First-principles data

a shorted capacitor of wurtzite Al0.67Sc0.33N (0001) between Pt(111) electrodes (8 cation planes thick, ordered alloy with zigzag chains of the rarer cation, fcc Pt strained to fit the film, abrupt single-domain model, polarized from bottom to top, with one added N atom in the top electrode, one per 55 Å², neutral cell) was studied in PBEsol with a finer k-mesh on r2SCAN+rVV10 geometries (remark: not checked against measurements), where its uncorrected E<sub>form</sub> of the added N (reference N<sub>2</sub>, 0 K) equals 0.69 eV.
a wurtzite-type Al<sub>0.67</sub>Sc<sub>0.33</sub>N(0001) capacitor with Ti-terminated TiN(111) electrodes at zero bias (8 cation planes thick, ordered alloy with zigzag chains of the rarer cation, rock-salt TiN strained to fit the film, abrupt single-domain model, polarized from bottom to top, with one added N atom in the layer of cation plane 7 from the bottom, one per 55 Å², neutral cell) was studied in PBEsol with a finer k-mesh on r2SCAN+rVV10 geometries (remark: not checked against measurements; the electrode is strained by up to 5.6%; the defect may be spread over several sites), where its uncorrected E<sub>form</sub> of the added N (reference N<sub>2</sub>, 0 K) equals 1.97 eV.